First-principles data

Task: estimate the AM05 result for rhombohedral Ge3N8Si3 (R3) (remark: doubtful: it includes the strain energy of another functional's geometry).
Answer: formation energy -0.60 eV per atom